the study of doping limits (r2SCAN, against HSE06's band edges) predicts that KMgBi (P4/nmm) has a depth of the n-type pinning level below the bottom of the conduction band of -0.667 eV and a p-type pinning energy relative to the VBM of -0.61 eV.

r2SCAN meta-GGA gives monoclinic Ag1 Au1 Cl4 (C2/c, No. 15) an electronic part of the relative permittivity (εel) of 4.56.

r2SCAN meta-GGA predicts that the orthorhombic Ga4 Hf3 Zn4 (121) surface (Immm, No. 71) has a vacuum work function of 4.31 eV.

DFT (r2SCAN) gives rhombohedral As2 Ni2 O8 Sr1 (R-3, No. 148) (start: r²SCAN) a starting DFT (r2SCAN) gap for G0W0 of 3.03 eV.